DFT results

* ZnSiO3 (C2/m), neutral Si vacancy, 30-atom cell, from the pure elements: DFT (PBE) defect formation energy 12.77 eV